Simulation summary

As measured, PdS2 (Pbca) has a formation enthalpy of -19.4 kcal/mol (298 K). 1T-PdS<sub>2</sub> [P-3m1] was studied in r2SCAN meta-GGA (remark: doubtful: it includes the strain energy of another functional's geometry), where its formation energy equals -0.24 eV per atom.
CS<sub>2</sub> [Pnma] was studied in PET-OMat-S+D3(BJ) (machine-learned potential), where its volume equals 25.9 Å³ per atom.
CaCl<sub>6</sub>KNaSr [R3] was studied in r2SCAN meta-GGA (remark: doubtful), where its hole mass (harmonic mean over directions) equals 1.661 m_e.
Ta7Ge [Pm-3] (on the lattice of V7Ge) was studied in MS-PBEl, where its density of states within about 0.2 eV of the Fermi level equals 0.756 states/eV per atom.
Within DSH, BiMgN<sub>4</sub>SbZn [Pc] is found to have a computed band gap of 1.73 eV.
Ga2GeN [P63/mmc] was studied in rSCAN, where its density of states within about 0.2 eV of the Fermi level equals 0.319 states/eV per atom.
AlSH [P1] was studied in rev-vdW-DF2 (remark: doubtful), where its lattice constant c equals 10.43 Å.
Within HSE06+D3, C<sub>16</sub>H<sub>12</sub>N<sub>8</sub>Te<sub>2</sub> [P-1] is found to have a computed band gap of 2.77 eV.
stillwellite-type BO<sub>5</sub>PPb ((10-10)-plane biaxial strain: +2.4%) was studied in PET-OMat-S (machine-learned potential), where its energy relative to the unstrained cell equals 7.488 meV/atom and its mean in-plane stress, positive in tension equals 3.929 GPa.
Within PET-OMAD-S (machine-learned potential), ordered NiGe<sub>0.5</sub>Si<sub>0.5</sub> [P2<sub>1</sub>/m] ((001)-plane biaxial strain: -2%) is found to have a volume of 12.3 Å³ per atom.
Within PET-OMAD-S (machine-learned potential), Ge<sub>13</sub>PbSi<sub>2</sub> [P3m1] is found to have an elastic constant C44 of 28.59 GPa, a Poisson's ratio (Hill average) of 0.266, a longitudinal speed of sound in a polycrystal of 4.448 km/s, a transverse speed of sound in a polycrystal of 2.513 km/s and an elastic Debye temperature of 291.2 K.
Ru<sub>8</sub>Si [I4/mmm] ([110] axis strained uniaxially by -1.2%) was studied in HSE06 hybrid DFT, where its computed band gap equals 0.00 eV.
Within GFN1-xTB (tight binding), Ga3Al2As5 [I-4m2] (+3% uniaxial strain along [100]) is found to have an energy relative to the unstrained cell of 4.455 meV/atom and a uniaxial stress, positive in tension of 2.001 GPa.
AuSn2Bi [R-3m] was studied in TM (remark: doubtful: it relaxed to a cell whose proportions differ from the given one's by over 8%), where its formation energy equals -0.02 eV per atom.
ZrTiSi2Se2 [P4mm] was studied in PET-MAD-S 1.6 (machine-learned potential), where its shear modulus (Hill average) equals 63.39 GPa, its Young's modulus (Hill average) equals 151.9 GPa, its elastic constant C11 equals 211.2 GPa, its elastic constant C12 equals 68.79 GPa, its elastic constant C13 equals 62.83 GPa and its elastic constant C33 equals 70.76 GPa.
CaLa2HfO6 [R-3] was studied in r2SCAN meta-GGA, where its volume equals 14.7 Å³ per atom.
C<sub>3</sub>H<sub>6</sub>Cl<sub>6</sub>Si<sub>3</sub> [P-1] was studied in r2SCAN+D3(BJ)-ATM, where its hole mass (harmonic mean over directions) equals 2.923 m_e.
Within HSE06 hybrid DFT, As<sub>4</sub>Be<sub>2</sub>PbSn [I-4] (under 3 GPa pressure) is found to have a computed band gap of 0.55 eV.
Within r2SCAN meta-GGA, MoN<sub>5</sub>Nb<sub>3</sub>Zr [Imm2] is found to have a density of states within about 0.2 eV of the Fermi level of 0.322 states/eV per atom.
Within CAM-B3LYP, Al<sub>2</sub>O<sub>6</sub>PbZr [Amm2] is found to have an onset of strong absorption (10 per μm) of 8.471 eV, a reflectance at 589 nm of 9.300 %, a refractive index at 589 nm of 1.877, an extinction coefficient at 589 nm of 0.000, a refractive index at 193 nm of 2.105 and an extinction coefficient at 193 nm of 0.000.
C<sub>4</sub>H<sub>8</sub>N<sub>2</sub>O<sub>2</sub>Se [P-1] (under biaxial strain of +1% in the (010) plane, other dimensions fixed) was studied in AK13, where its computed band gap equals 2.84 eV.
Within r2SCAN meta-GGA, Ba3BiAs4 [Immm] (+2.25% uniaxial strain along [001]) is found to have a longest distance from As to its first shell of neighbours of 2.445 Å and a mean transverse strain of -0.658 %.
Within r2SCAN meta-GGA, Cu<sub>2</sub>GeHgSe<sub>2</sub>Te<sub>2</sub> [Amm2] is found to have a volume of 25.9 Å³ per atom.
Within r2SCAN meta-GGA, I<sub>4</sub>Na<sub>2</sub>Pb [Imma] (ordered Imma structure with 46% unlike-atom pairs) is found to have a formation energy of -1.28 eV per atom.